Simulation summary

We ran revPBE+D3(BJ) on hexagonal close-packed Al (initial structure: hcp) (remark: doubtful) and found that its average band velocity magnitude at E_F is 14.62 10⁵ m/s. When ordered Ga0.5Al0.5 [R-3m] (+3% (10-10) biaxial strain) is calculated with r2SCAN+rVV10 (remark: doubtful), the average band velocity magnitude at E_F is 14.98 10⁵ m/s. We ran DFT-r2SCAN on L10 CuNi [P4/mmm] (-1.6% (001) biaxial strain) and found that its average band velocity magnitude at E_F is 3.388 10⁵ m/s, its E(ε) − E(0) is 3.304 meV atom⁻¹ and its mean in-plane stress σ_∥ (positive = tensile) is -3.492 GPa. We ran DFT-PBEsol on hcp Co [P63/mmc] (+1.6% (0001) biaxial strain) (remark: doubtful) and found that its average band velocity magnitude at E_F is 3.467 10⁵ m/s and its E(ε) − E(0) is 8.612 meV atom⁻¹. When α-Ti [P63/mmc] (+1% axial strain in the [1-100] direction) is calculated with DFT (LDA) (remark: doubtful), the average band velocity magnitude at E_F is 2.546 10⁵ m/s. When In2NP [P-3m1] is calculated with DFT-r2SCAN (remark: doubtful), the average band velocity magnitude at E_F is 7.325 10⁵ m/s. When OsMnVZr [F-43m] is calculated with PBE+rVV10L, the average band velocity magnitude at E_F is 3.718 10⁵ m/s. We ran DFT-PBE on TaNbP2 [Pmm2] (+5.4% shear strain between [001] and [010]) (remark: doubtful) and found that its average band velocity magnitude at E_F is 3.230 10⁵ m/s. When Hg2TeS [R-3m] (on the lattice of Pb2TeS) is calculated with revPBE (remark: doubtful), the average band velocity magnitude at E_F is 5.057 10⁵ m/s. We ran PBE+D3(BJ) on Hg2PCl [P3m1] (remark: doubtful) and found that its average band velocity magnitude at E_F is 3.757 10⁵ m/s. When IrCo3 [Pm-3m] (on the lattice of TiCo3) is calculated with DFT-PBEsol, the average band velocity magnitude at E_F is 2.986 10⁵ m/s and the maximum atom-resolved spin moment is 1.202 μB. When Se [Pmma] (+2.4% (100) biaxial strain) is calculated with DFT-PBEsol (remark: doubtful), the average band velocity magnitude at E_F is 11.66 10⁵ m/s.